When tetragonal TcRh6Sn (P4/mmm, No. 123) is calculated with r2SCAN, the EFG Vzz (Tc) is 1.24 ×10²¹ V/m², the EFG asymmetry (Tc) is 0.00, the magnitude of the Tc quadrupole coupling constant is 3.86 MHz, the highest ν_NQR(Tc) is 0.643 MHz, the EFG Vzz (Sn) is 2.66 ×10²¹ V/m² and the EFG asymmetry (Sn) is 0.00. When tetragonal AcRuOsSi2 (I-4m2, No. 119) is calculated with r2SCAN, the EFG Vzz (Si) is 3.28 ×10²¹ V/m² and the EFG asymmetry (Si) is 0.30. When orthorhombic Sr3Cu9Si2 (Immm, No. 71) is calculated with r2SCAN, the EFG Vzz (Si) is 3.59 ×10²¹ V/m² and the EFG asymmetry (Si) is 0.28. When cubic SrSi23 (Pm-3n, No. 223) is calculated with r2SCAN, the EFG Vzz (Sr) is 0.00 ×10²¹ V/m². We ran r2SCAN on rhombohedral Ca3Ni2Pd7 (R-3m, No. 166) and found that its EFG Vzz (Ni) is 3.09 ×10²¹ V/m², its EFG asymmetry (Ni) is 0.00, its magnitude of the Ni quadrupole coupling constant is 12.1 MHz and its highest ν_NQR(Ni) is 6.05 MHz. We ran r2SCAN+rVV10 on TlRuO3 (R-3) and found that its EFG Vzz (O) is -4.89 ×10²¹ V/m², its EFG asymmetry (O) is 0.27, its magnitude of the O quadrupole coupling constant is 3.03 MHz and its highest ν_NQR(O) is 0.896 MHz. We ran r2SCAN+rVV10 on Ta2Te (P4/nmm) and found that its EFG Vzz (Te) is 5.12 ×10²¹ V/m² and its EFG asymmetry (Te) is 0.00. When triclinic C20H40N4P2 (P-1, No. 2) is calculated with r2SCAN+rVV10, the EFG Vzz (P) is -12.8 ×10²¹ V/m² and the EFG asymmetry (P) is 0.87. We ran r2SCAN on tetragonal YScRh4Ga2 (P4/mmm, No. 123) and found that its EFG Vzz (Y) is 0.94 ×10²¹ V/m², its EFG asymmetry (Y) is 0.00, its EFG Vzz (Sc) is -0.15 ×10²¹ V/m², its EFG asymmetry (Sc) is 0.00, its magnitude of the Sc quadrupole coupling constant is 0.793 MHz and its highest ν_NQR(Sc) is 0.170 MHz. When rhombohedral YAsO3 (R3m, No. 160) is calculated with r2SCAN, the EFG Vzz (Y) is 7.96 ×10²¹ V/m², the EFG asymmetry (Y) is 0.00, the EFG Vzz (As) is -28.0 ×10²¹ V/m², the EFG asymmetry (As) is 0.00, the magnitude of the As quadrupole coupling constant is 211 MHz and the highest ν_NQR(As) is 105 MHz. When monoclinic Cs3KNa2I6 (C2/m, No. 12) is calculated with r2SCAN+rVV10, the EFG Vzz (K) is 0.77 ×10²¹ V/m², the EFG asymmetry (K) is 0.45, the magnitude of the K quadrupole coupling constant is 1.12 MHz, the highest ν_NQR(K) is 0.578 MHz, the EFG Vzz (Na) is 0.187 ×10²¹ V/m² and the EFG asymmetry (Na) is 0.47. We ran r2SCAN+rVV10 on tetragonal Fr2Ag2TiS4 (P42/mcm, No. 132) and found that its EFG Vzz (Fr) is -8.28 ×10²¹ V/m², its EFG asymmetry (Fr) is 0.62, its EFG Vzz (Ag) is -4.83 ×10²¹ V/m², its EFG asymmetry (Ag) is 0.43, its EFG Vzz (Ti) is -1.25 ×10²¹ V/m² and its EFG asymmetry (Ti) is 0.00. When Sr2YCu4O8 (Cmmm) is calculated with r2SCAN, the EFG Vzz (Sr) is 4.85 ×10²¹ V/m², the EFG asymmetry (Sr) is 0.60, the magnitude of the Sr quadrupole coupling constant is 35.8 MHz, the highest ν_NQR(Sr) is 5.79 MHz, the EFG Vzz (Y) is -3.14 ×10²¹ V/m² and the EFG asymmetry (Y) is 0.35. We ran r2SCAN on cubic SrY12Ni6 (Im-3, No. 204) and found that its EFG Vzz (Y) is -5.50 ×10²¹ V/m², its EFG asymmetry (Y) is 0.50, its EFG Vzz (Sr) is 0.00 ×10²¹ V/m², its EFG Vzz (Ni) is 7.45 ×10²¹ V/m², its EFG asymmetry (Ni) is 0.39 and its magnitude of the Ni quadrupole coupling constant is 29.2 MHz. When orthorhombic Ti2GaSi3 (Amm2, No. 38) is calculated with r2SCAN, the EFG Vzz (Ga) is -2.01 ×10²¹ V/m², the EFG asymmetry (Ga) is 0.15, the magnitude of the Ga quadrupole coupling constant is 8.33 MHz and the highest ν_NQR(Ga) is 4.18 MHz. We ran r2SCAN on tetragonal YMgRh4Al2 (P4/mmm, No. 123) and found that its EFG Vzz (Rh) is -2.44 ×10²¹ V/m² and its EFG asymmetry (Rh) is 0.19. We ran r2SCAN+rVV10 on As5Te7At (Cm) and found that its EFG Vzz (At) is 42.3 ×10²¹ V/m² and its EFG asymmetry (At) is 0.55. We ran r2SCAN+rVV10 on monoclinic AgGaTe3 (C2/c, No. 15) and found that its EFG Vzz (Ag) is -11.4 ×10²¹ V/m² and its EFG asymmetry (Ag) is 0.16. When YAlS3 (Pnma) is calculated with r2SCAN, the EFG Vzz (Y) is -5.85 ×10²¹ V/m², the EFG asymmetry (Y) is 0.35, the EFG Vzz (Al) is 1.54 ×10²¹ V/m², the EFG asymmetry (Al) is 0.17, the magnitude of the Al quadrupole coupling constant is 5.45 MHz and the highest ν_NQR(Al) is 1.63 MHz. When Hf2PS2 (R-3m) is calculated with r2SCAN+rVV10, the EFG Vzz (S) is -0.20 ×10²¹ V/m², the EFG asymmetry (S) is 0.00, the magnitude of the S quadrupole coupling constant is 0.333 MHz and the highest ν_NQR(S) is 0.167 MHz. We ran r2SCAN+rVV10 on monoclinic Ba2GaSbO (P21/m, No. 11) and found that its EFG Vzz (Ga) is -10.2 ×10²¹ V/m², its EFG asymmetry (Ga) is 0.22, its magnitude of the Ga quadrupole coupling constant is 42.1 MHz, its highest ν_NQR(Ga) is 21.2 MHz, its EFG Vzz (Sb) is -17.1 ×10²¹ V/m² and its EFG asymmetry (Sb) is 0.37. We ran r2SCAN on monoclinic Pb5HfTi4O15 (Cm, No. 8) and found that its EFG Vzz (Hf) is 15.4 ×10²¹ V/m², its EFG asymmetry (Hf) is 0.24, its magnitude of the Hf quadrupole coupling constant is 1253 MHz and its highest ν_NQR(Hf) is 267 MHz. When NaZnF3 (Pnma) is calculated with r2SCAN, the EFG Vzz (Na) is -0.64 ×10²¹ V/m², the EFG asymmetry (Na) is 0.53, the magnitude of the Na quadrupole coupling constant is 1.61 MHz, the highest ν_NQR(Na) is 0.841 MHz, the EFG Vzz (Zn) is 0.44 ×10²¹ V/m² and the EFG asymmetry (Zn) is 0.88. We ran r2SCAN+rVV10 on rhombohedral SrLaAsS (R3m, No. 160) and found that its EFG Vzz (Sr) is -0.31 ×10²¹ V/m², its EFG asymmetry (Sr) is 0.00, its magnitude of the Sr quadrupole coupling constant is 2.26 MHz, its highest ν_NQR(Sr) is 0.376 MHz, its EFG Vzz (La) is 2.97 ×10²¹ V/m² and its EFG asymmetry (La) is 0.00. We ran r2SCAN+U on tetragonal SrVO3 (P4/mbm, No. 127) and found that its EFG Vzz (Sr) is 1.75 ×10²¹ V/m², its EFG asymmetry (Sr) is 0.00, its magnitude of the Sr quadrupole coupling constant is 12.9 MHz, its highest ν_NQR(Sr) is 2.15 MHz, its EFG Vzz (V) is -3.04 ×10²¹ V/m² and its EFG asymmetry (V) is 0.50. When Cu2FeSiSe4 (I-42m) is calculated with r2SCAN, the EFG Vzz (Si) is 0.24 ×10²¹ V/m², the EFG asymmetry (Si) is 0.06, the EFG Vzz (Se) is 23.9 ×10²¹ V/m² and the EFG asymmetry (Se) is 0.09. We ran r2SCAN+rVV10 on hexagonal ZrTeS (P63mc, No. 186) and found that its EFG Vzz (Zr) is -0.56 ×10²¹ V/m², its EFG asymmetry (Zr) is 0.01, its magnitude of the Zr quadrupole coupling constant is 2.40 MHz, its highest ν_NQR(Zr) is 0.721 MHz, its EFG Vzz (Te) is -9.45 ×10²¹ V/m² and its EFG asymmetry (Te) is 0.00. When LaBiMn2O6 (Pmc21) is calculated with r2SCAN+U, the EFG Vzz (La) is 10.9 ×10²¹ V/m², the EFG asymmetry (La) is 0.87, the magnitude of the La quadrupole coupling constant is 54.1 MHz, the highest ν_NQR(La) is 10.6 MHz, the EFG Vzz (Bi) is -11.9 ×10²¹ V/m² and the EFG asymmetry (Bi) is 0.20. When tetragonal Sc5Ni2Sb (I4/mcm, No. 140) is calculated with r2SCAN, the EFG Vzz (Ni) is 3.36 ×10²¹ V/m², the EFG asymmetry (Ni) is 0.67, the magnitude of the Ni quadrupole coupling constant is 13.2 MHz, the highest ν_NQR(Ni) is 7.07 MHz, the EFG Vzz (Sb) is 1.15 ×10²¹ V/m² and the EFG asymmetry (Sb) is 0.00. When Sc3FeAl3Ge2 (P-62m) is calculated with r2SCAN, the EFG Vzz (Al) is -2.58 ×10²¹ V/m², the EFG asymmetry (Al) is 0.36, the magnitude of the Al quadrupole coupling constant is 9.16 MHz, the highest ν_NQR(Al) is 2.68 MHz, the EFG Vzz (Ge) is -4.98 ×10²¹ V/m² and the EFG asymmetry (Ge) is 0.00. When rhombohedral ZnGaAsS (R3m, No. 160) is calculated with r2SCAN, the EFG Vzz (Zn) is -2.71 ×10²¹ V/m², the EFG asymmetry (Zn) is 0.00, the magnitude of the Zn quadrupole coupling constant is 8.00 MHz, the highest ν_NQR(Zn) is 2.40 MHz, the EFG Vzz (Ga) is 5.71 ×10²¹ V/m² and the EFG asymmetry (Ga) is 0.00. When rhombohedral SrScBi2 (R-3m, No. 166) is calculated with r2SCAN+rVV10, the EFG Vzz (Sr) is -0.45 ×10²¹ V/m², the EFG asymmetry (Sr) is 0.00, the magnitude of the Sr quadrupole coupling constant is 3.35 MHz, the highest ν_NQR(Sr) is 0.559 MHz, the EFG Vzz (Sc) is 0.20 ×10²¹ V/m² and the EFG asymmetry (Sc) is 0.00.